crystal	space group	functional	result	observed
Na2CdO2	C2/c	DFT (PBEsol)	computed direct band gap 1.01 eV	-
FrTaCl6	P63mc	HSEsol	computed direct band gap 4.17 eV; computed band gap with SOC 4.08 eV; ρ 3.59 g/cm^3; energy relative to competing phases -80 meV/atom	-
PF3	P213	r²SCAN+D4	computed direct band gap 6.48 eV	-
MnPt3O6	Cmmm	r²SCAN+U+rVV10	computed direct band gap 0.52 eV	-
La2NiRhO6	P21/c	HSE06 hybrid DFT	computed direct band gap 1.69 eV; ρ 7.29 g/cm^3	-
rock-salt LaN	Fm-3m	BEEF-vdW	computed direct band gap 0.11 eV	-
NbO(AsO4)	P4/n	HSE06 hybrid DFT	computed direct band gap 5.07 eV	-
cubic Li3Bi	Fm-3m	HSE06 hybrid DFT	computed direct band gap 1.62 eV	-
K3AsO4	I-43m	HSE06 hybrid DFT	computed direct band gap 5.53 eV; ρ 2.95 g/cm^3; energy relative to competing phases 78 meV/atom	K3AsO4 (phase not stated): density = 2.8 g/cm³ (298 K)
Cs2Cr3ZrO12	R32	r2SCAN meta-GGA	computed direct band gap 3.00 eV	-
Zn4TeS3	I-42m	HSE06 hybrid DFT	computed direct band gap 2.74 eV	-
Rb2CuAuI6	C2/m	HSEsol	computed direct band gap 1.62 eV; ρ 5.01 g/cm^3; energy relative to competing phases 13 meV/atom	-
GaAsO3	P21	HSE06 hybrid DFT	computed direct band gap 5.18 eV	-
SrCaBr4	P2/c	HSE06 hybrid DFT	computed direct band gap 5.84 eV	-
Sr4CdO5	I4/m	r²SCANh	computed direct band gap 3.82 eV; ρ 5.58 g/cm^3; energy relative to competing phases 19 meV/atom	-
GeAsF7	R3m	r²SCAN+rVV10	computed direct band gap 5.50 eV	-